DFT results

## Sc8P3S4 (C2/m), As substituting for P (site 2 of 2), 1 in 6
PET-OMAD-S (machine-learned potential) results
ΔE_sub: 0.45 eV

## orthorhombic ordered Mg0.5Zn0.5Se0.125Te0.875 (Pmm2)
DFT (PBEsol) results
mean atomic volume: 29.7 Å^3/atom

## titanite-type CaGe2O5 (C2/c), vanadium-on-germanium substitution (6-fold site), 1 in 8
r2SCAN meta-GGA results
total spin moment per cell: 1 Bohr magnetons
maximum atom-resolved spin moment: 0.845 Bohr magnetons

## tetragonal As4BaCo6 (I4/mmm)
DFT (PBEsol) results
unit-cell edge length a: 3.772 Å
cell parameter along the c axis: 23.51 Å
theoretical density: 7.848 g/cc
mean NN distance: 2.378 Å
min. internuclear distance: 2.278 Å

## tetragonal AuTi2 (I4/mmm), (001) slab, 22.3 Å film
vdW-DF-cx results
work function: 4.18 eV

## Y4Ag3Ga (R-3m), neutral Ag vacancy (site 1 of 2), 32-atom cell
r2SCAN+D3(BJ) results
average DOS within approximately ±0.4 eV of the Fermi level: 0.746 states/eV per atom

## hexagonal C4CrMoW2 (P-62m)
PET-OMat-S (machine-learned potential) results
G_Hill: 223.0 GPa
E_Hill: 550.3 GPa
stiffness matrix element C11: 573.0 GPa
stiffness matrix element C12: 184.2 GPa
stiffness matrix element C13: 208.1 GPa
stiffness matrix element C33: 792.0 GPa

## orthorhombic HfO8Sn2V (Immm)
DFT (PBEsol) results
net spin moment: 0.08 μB/atom

## B8 barium oxide, (10-10) slab, 13.0 Å film
HSE06 hybrid DFT results
surface energy σ: 0.62 J/m2

## tetragonal AgMgZr (P4/nmm), (100) slab, 11.5 Å film
HSE06 hybrid DFT results
work function: 3.36 eV

## orthorhombic In2PtSc (Cmcm), (001) slab, 7.6 Å film
DFT (PBEsol) results
average DOS within approximately ±0.2 eV of the Fermi level: 0.677 states/eV per atom

## monoclinic As3La4Se (P2/c), neutral arsenic antisite on the selenium site, 32-atom cell
r2SCAN meta-GGA results
average DOS within approximately ±0.4 eV of the Fermi level: 0.244 states/eV per atom